methylated amorphous SiO2 as a model for SiOCH, with 2.8 Si–CH3 nm⁻² and 1.4 OH nm⁻², reaction O-H* + Hf(NMe2)4 → O-Hf(NMe2)3* + HNMe2 (Hf(NMe2)4 = tetrakis(dimethylamido)hafnium) at a full inhibitor layer of bis(dimethylamino)dimethylsilane (bound by SiMe2(NMe2)2 + H* → SiC4H12N* + C2H7N; 0.7 per nm²), A = 1.45 nm² per cell by optB88-vdW//r2SCAN+rVV10 (remark: not checked against measurements; one patch of a glass that a learned potential made; the slab may have a lower form; the top may be a constrained point on the way into the layer) => transition-state energy (relative to the separated reactants) -0.61 eV